DFT results

- TiInAg$_{3}$Se$_{4}$ (P$\bar{4}$3m, no. 215), neutral point defect Ag$_{\mathrm{Ti}}$, 36 atoms/cell: HSE06 calculated maximum bandgap in the neighbourhood of the Fermi energy 1.082 eV, calculated occupied-unoccupied gap 0.618 eV, total spin moment per cell 3 Bohr magnetons, maximum atom-resolved spin moment 0.209 Bohr magnetons
- AlW$_{2}$NbN$_{4}$ (Pm, no. 6), neutral point defect V$_{\mathrm{N}}$ (site 1 of 4), 32 atoms/cell: r²SCAN (remark: doubtful: the average over energy may be far from the value at the Fermi level itself, and can even change the other way) density of states within about 0.4 eV of the Fermi energy 0.358 states/eV per atom
- enargite-type copper(I) tetrathiophosphate: HSE06 calculated maximum bandgap in the neighbourhood of the Fermi energy 2.243 eV, calculated occupied-unoccupied gap 2.243 eV
- RuSb (Pnma), (010) surface, 7.6 Å film: HSE06 WF 4.56 eV
- CrPd8 (I4/mmm): r²SCAN (remark: not the ground state) lattice constant a 8.272 Å, c-axis length 3.895 Å, D$_{calc}$ 11.26 g/cm3, average nearest-neighbour interatomic distance 2.731 Å, separation of the closest pair of atoms 2.726 Å
- Ga$_{3}$Mn (Fmmm, no. 69): PBEsol (remark: doubtful: two programs disagree under PBEsol) bulk elastic modulus 108 GPa
- Al$_{4}$PtCo$_{2}$Ru, (11-20) film, roughly 8 Å in thickness, a {110} face of the cubic parent, outermost aluminum substituted with gallium: HSE06 calculated band gap 0.00 eV
- In$_{4}$AuIrSr$_{2}$(010) surface (Amm2, no. 38), slab thickness = 6.7 Å: PBEsol (remark: doubtful) density of states within about 0.2 eV of the Fermi energy 0.653 states/eV per atom
- CaO₈P₂Ti (C2/m), V_P (q = 0) defect, 36-atom cell, from the pure elements: r²SCAN defect formation energy 11.29 eV
- Fe, (0001) film, about 8 Å thick, with In for the outermost Fe: LDA density of states within about 0.2 eV of the Fermi energy 1.044 states/eV per atom, spin polarization ratio near the Fermi energy -3.27 %, maximum atom-resolved spin moment 0.683 Bohr magnetons
- RhNbAs$_{2}$ (Pnma, no. 62): WC density of states within about 0.4 eV of the Fermi energy 0.498 states/eV per atom
- β-Mn-type Al$_{2}$Mo$_{3}$C, point defect In$_{\mathrm{Al}}$, substituted fraction x = 1/8: OFR2 (remark: doubtful: it includes the strain energy of another functional's geometry) energy of substitution 1.05 eV
- AuPS2 (Pm), sheet, 2 layers: LDA (remark: doubtful) electron affinity χ 4.31 eV
- Zn$_{3}$Sc$_{2}$Si (Fmmm, no. 69), neutral point defect V$_{\mathrm{Sc}}$ (next to 2 Sc, 4 Si and 8 Zn), 36 atoms/cell: r²SCAN mean radial shift ⟨Δr⟩ of the defect's first neighbours (negative if inward) -0.080 Å, largest displacement magnitude among host-lattice atoms 0.180 Å
- V3Mo4 (I4/mmm): MACE-MPA-0 (machine-learned potential) formation energy from the elements -0.13 eV atom⁻¹
- SrCuF4 (I4/mcm), neutral Sr vacancy, 24-atom cell: HSE06 (remark: doubtful) calculated maximum bandgap in the neighbourhood of the Fermi energy 4.340 eV
- Al$_{4}$CuRu (P4/mmm, no. 123), neutral point defect Ru$_{\mathrm{Al}}$, 24-atom host supercell, chemical potentials taken from the elemental phases: MACE-MPA-0 (machine-learned potential) defect formation energy 1.44 eV
- BiSn$_{2}$Pt$_{9}$ (P4/mmm, no. 123), neutral point defect C$_{\mathrm{i}}$, 24 atoms/cell: optB88-vdW density of states within about 0.4 eV of the Fermi energy 0.515 states/eV per atom
- alpha-tin(II) sulfide (Pnma, no. 62), point defect As$_{\mathrm{Sn}}$, substituted fraction x = 1/16: PBEsol calculated maximum bandgap in the neighbourhood of the Fermi energy 0.465 eV; vs experiment: undoped SnS (orthorhombic, Pnma): band gap 1.08 eV
- AlMo, (100) film, roughly 8 angstroms thick: v2-sregTM density of states within about 0.2 eV of the Fermi energy 0.872 states/eV per atom
- InYb$_{3}$C (Pm$\bar{3}$m, no. 221): PBEsol density of states within about 0.4 eV of the Fermi energy 5.134 states/eV per atom
- Nb5Cr4Fe (P4/mmm), (101) surface, 12.0 Å film: r²SCAN net magnetization 0.58 μ_B/atom
- Cd$_{6}$Mn (Cmcm, no. 63): PBEsol+DMFT largest long-lived d-shell local moment in the paramagnetic state 3.315 Bohr magnetons, instantaneous d-shell moment (maximum over sites) 3.446 Bohr magnetons
- GaCuBr$_{4}$ (I$\bar{4}$, no. 82), point defect Te$_{\mathrm{Br}}$, substituted fraction x = 1/20: N12 total spin moment per cell 1 Bohr magnetons, maximum atom-resolved spin moment 0.330 Bohr magnetons